Calculated properties

crystal & space group & method & minimum plasma frequency over all directions [eV] & free-carrier plasma frequency along the direction where it is highest [eV] & ω$_p$,a [eV] & ω$_p$ (E ∥ b) [eV] & ħω_p,c [eV] & Fermi velocity (RMS average) [10⁵ m/s] \\
\hline
orthorhombic yttrium tritelluride (YTe$_3$) & Cmcm & r2SCAN & 0.43 & 7.31 & 7.11 & 0.43 & 7.31 & 14.58 \\
Ta3SeS8 & P21/m & r2SCAN & 1.05 & 8.00 & 8.00 & 3.50 & 1.49 & 8.95 \\
Lu3As2Se & Immm & r²SCAN+rVV10 & 4.29 & 4.72 & 4.29 & 4.50 & 4.72 & 8.70 \\
Lu5RhAu9 & I4mm & r2SCAN & 2.65 & 3.89 & 3.89 & 3.89 & 2.65 & 4.92 \\